Computed values

[r2SCAN+D3(BJ)] Cu3Zr3SiGe2 (P-62m): density of electronic states g(E) within roughly 0.2 eV on either side of the Fermi level = 0.503 states/eV per atom
[r²SCAN] AlCuNiW (F-43m): density of electronic states g(E) within roughly 0.2 eV on either side of the Fermi level = 0.943 states/eV per atom, mean magnitude of the group velocity on the Fermi surface = 2.803 10⁵ m/s, Voigt–Reuss–Hill shear modulus = 41.90 GPa, VRH Young's modulus = 117.9 GPa, elastic constant C11 = 225.6 GPa, elastic constant C12 = 204.1 GPa
[LDA] Y3Ru2Ga (P4/mmm): density of electronic states g(E) within roughly 0.2 eV on either side of the Fermi level = 0.523 states/eV per atom
[HSE06] Ta4CO (C2/m), lattice parameters set to Ta4CN values: density of electronic states g(E) within roughly 0.2 eV on either side of the Fermi level = 0.343 states/eV per atom
[LDA] 1T-tantalum disulphide: density of electronic states g(E) within roughly 0.2 eV on either side of the Fermi level = 0.452 states/eV per atom, mean magnitude of the group velocity on the Fermi surface = 5.758 10⁵ m/s
[r2SCAN+SOC] CrNi (P4/mmm): density of electronic states g(E) within roughly 0.2 eV on either side of the Fermi level = 1.217 states/eV per atom
[PBEsol] ZnMgTi2Lu4N2 (I4/mmm), lattice parameters set to Sc4Ti2MgZnN2 values: density of electronic states g(E) within roughly 0.2 eV on either side of the Fermi level = 0.614 states/eV per atom
[PBEsol] Hf3P4 (R-3m) (remark: doubtful): density of electronic states g(E) within roughly 0.2 eV on either side of the Fermi level = 0.454 states/eV per atom
[HSE12s] Zr3PdAl3Ge2 (P-62m): density of electronic states g(E) within roughly 0.2 eV on either side of the Fermi level = 0.544 states/eV per atom
[HISS] Cu2BaSb2 (P4/nmm): density of electronic states g(E) within roughly 0.2 eV on either side of the Fermi level = 0.279 states/eV per atom
[r2SCAN+D3(BJ)] ZnPt4La (F-43m): density of electronic states g(E) within roughly 0.2 eV on either side of the Fermi level = 0.332 states/eV per atom
[PBEsol] AuLuSi (P63/mmc), lattice parameters set to LaAuSi values: density of electronic states g(E) within roughly 0.2 eV on either side of the Fermi level = 0.440 states/eV per atom, unscreened plasma energy averaged over polarisation directions = 3.846 eV, Drude ħω_p (ab-plane component) = 4.043 eV, Drude plasma frequency for light polarized along c = 3.417 eV, directionally averaged resistivity–mean free path product = 18.33 10⁻¹⁶ Ω m², product of resistivity and electron mean free path in the ab plane = 18.37 10⁻¹⁶ Ω m²
[r²SCAN] Ni2ZnCa2 (Immm), lattice parameters set to Ca2MgNi2 values: density of electronic states g(E) within roughly 0.2 eV on either side of the Fermi level = 0.508 states/eV per atom
[r²SCAN] Pt2NbAl (P4/mmm): density of electronic states g(E) within roughly 0.2 eV on either side of the Fermi level = 0.614 states/eV per atom, mean magnitude of the group velocity on the Fermi surface = 4.354 10⁵ m/s
[TM] AsP (P-3m1), pressurized to 4 GPa: density of electronic states g(E) within roughly 0.2 eV on either side of the Fermi level = 0.161 states/eV per atom, mean magnitude of the group velocity on the Fermi surface = 8.370 10⁵ m/s
[HSE06] Zn2PdTa3 (P4/mmm): density of electronic states g(E) within roughly 0.2 eV on either side of the Fermi level = 0.458 states/eV per atom, Voigt–Reuss–Hill shear modulus = 89.32 GPa, VRH Young's modulus = 229.7 GPa, elastic constant C11 = 348.7 GPa, elastic constant C12 = 83.56 GPa, elastic constant C13 = 121.0 GPa